DFT results

According to r²SCAN, PdSi64 (P-43m) has a volume per atom of 20 Å3/atom.

At the r²SCAN+DMFT at 600 K with a fixed double counting level, MgFe6Ge6 (P6/mmm) shows a visible light transmittance of a 10 nm metal film (DMFT) of 23 %, a calculated paramagnetic-state gap in the dynamical mean-field theory calculation of optical properties of 0.0 eV, a conductivity spectral weight from 0 to 0.5 eV in DMFT, normalised to its band-theory value of 66 %, an α(5000 nm) from DMFT of 29.0 per μm, a DMFT reflectance at 5000 nm of 83 % and an α_sol (flat surface, DMFT) of 46.5 %.

At the HSE06 with spin-orbit coupling where it matters, at 300 K level, Tl2ZnSnS4 (I-42m) shows a m*_DOS,e (HSE06) of 0.39 m0.

At the r²SCAN+U level, double perovskite NiMnSc2O6 shows a mass density of 5.05 g/cm^3 and a decomposition energy (negative if stable) of 22 meV per atom.

According to r²SCAN, an Y3ScO6(1 1 1) slab (Ia-3) has an E_vac − E_VBM of 5.7 eV.

At the ensemble Monte Carlo (on r²SCAN's valleys corrected by HSE06, with an input set by hand) level, CdAsP (I212121) (bands: hse06, direction: fastest, kelvin: 300, field: 100, length: 50, height: 0.3) (remark: with an input chosen by hand) shows an electron v_d,max of 0.90 10⁷ cm/s, a field strength at which the electron drift velocity rises to 90% of its maximum of 16 kV/cm, a field E_peak of maximum electron drift velocity of 24 kV/cm, a drop in electron drift velocity from its peak to its value at twice the peak field of 20 %, a v_drift (electrons, F = 100 kV/cm) of 0.52 10⁷ cm/s and an average electron energy at 100 kV/cm of 0.526 eV.

At the PBEsol level, ordered CaTe0.5S0.5 (R3m) (temperature: 300, grain: 20) shows a largest principal value of the PBEsol BTE lattice thermal conductivity tensor at 300 K of 2.45 W m-1 K-1, an orientation-averaged κ_ph at 300 K with all elements monoisotopic, from PBEsol Boltzmann transport of 1.91 W m-1 K-1, a four-phonon scattering fraction for heat-carrying phonons at 300 K (BTE, PBEsol) of 13.1 %, a MFP above which phonons contribute half of κ_L at 300 K from the Boltzmann transport equation with PBEsol of 8.0 nm, a κ_L along a at 300 K (PBEsol, phonon BTE) of 2.45 W m-1 K-1 and a κ_ph,b (300 K, PBEsol BTE) of 2.45 W m-1 K-1.

According to r²SCAN, FeCoSi2 (P21) has a largest site-resolved magnetic moment of 0.74 μ_B, a magnetisation μ_0M of 0.28 T, a Fermi-level spin polarization magnitude of 43 % and an energetic preference for ferromagnetism over the lowest-lying alternative ordering of 24 meV per magnetic atom.